Calculated properties

Calculations on Pb3Se2Te(0 1 0) surface in P2_1/m (thickness t = 4.4 Å) with GGA-PBE (remark: doubtful) yield a calculated minimum direct band gap of 1.473 eV.

Calculations on diiron silicide(10-10) surface in P-3m1 (thickness t = 6.7 Å) with MACE-MPA-0 (machine-learned potential) yield a specific surface energy of 2.30 J/m2.

As measured, SnO (P4/nmm) has an ionisation energy of 4.65 eV (film, p-type, measured in air, photoelectron spectroscopy in air). Calculations on an atomically thin sheet of tetragonal tin monoxide (N = 3 layers) with r2SCAN+rVV10 yield an ionisation energy of 4.42 eV.

With HSE, we obtain for Na4SiGeO6 in Cm a calculated widest DOS gap near the Fermi level E_F of 5.330 eV and a calculated gap between the highest occupied and lowest unoccupied levels of 5.330 eV.

Calculations on a neutral N vacancy (site 3 of 4) in Ti2NbN3 in P-1 (24-atom cell, from the pure elements) with MACE-MPA-0 (machine-learned potential) yield a formation energy of 1.70 eV.

Calculations on Ga2Al2SbAs3 in Cm with GGA-PBE yield an electron effective mass of 0.05 m₀.

With GGA-PBEsol, we obtain for a neutral P vacancy in AlGaNP in R3m (28-atom cell) a calculated gap between the highest occupied and lowest unoccupied levels of 0.000 eV.

With GGA-PBE, we obtain for Ge4Bi3SbTe10 in Pm (remark: doubtful: the k-points may have missed a band edge, or a crossing of bands) an electron effective mass of 0.22 m₀.